Compound  Space group  Functional  Remark  Enthalpy of formation [eV/atom]
NaKH2  R3m, #160  LDA  -  -0.22
AlIn3S2Se4  P1, #1  LDA  -  -0.64
Fr2Au6Se3S  Cm, #8  PBEsol  -  -0.39
MgLa2Y  P4/mmm, #123  LDA  -  -0.02
Ga7P4Sb3  R3m, #160  HSE06  doubtful: it includes the strain energy of another functional's geometry  -0.32
Sc5InN6  P2/m  PBEsol  -  -1.67
Mg2SiGeSe6  R3, #146  r²SCAN  -  -0.65
In5GaN6  P31m, #157  PET-OMat-S (machine-learned potential)  -  -0.05
FrInTe2  P6_3/mmc, #194  LDA  -  -0.56
LaZr3Al8  P3m1  r2SCAN+D3(BJ)  -  -0.53
Sr2CaRuO6  I4/m, #87  r²SCAN  -  -2.40
Heusler FeCo2Sn  Fm-3m  r2SCAN+rVV10  -  -0.10
TiV2Sn  Ama2, #40  revTPSS  doubtful: it includes the strain energy of another functional's geometry  -0.19
Mg2Zn3S3Se2  R3m  r2SCAN+D3(BJ)  doubtful: it includes the strain energy of another functional's geometry  -1.18
Ba2Au4ZnGaIn2  C222, #21  r²SCAN  -  -0.59
Ba3In2As4  C2/c  r²SCAN  -  -1.09
MgCd3O4  I4/mmm, #139  MACE-MPA-0 (machine-learned potential)  -  -1.52
NaGaSn  P63/mmc  HSE06  -  -0.13
Ga4TeSeS2  Cm, #8  r2SCAN+D3(BJ)  -  -0.66
YNi2Ga  P63/mmc  LAK  doubtful: it includes the strain energy of another functional's geometry  -0.47
SrCa2Mg6Sb6  P-31m, #162  vdW-DF2  -  -0.79
La2Ni3Ga  P-6m2, #187  r²SCAN  -  -0.39
BaCuSn  P-6m2, #187  AM05  doubtful: it includes the strain energy of another functional's geometry  -0.34
AgCuSn  I4mm, #107  r²SCAN  -  0.16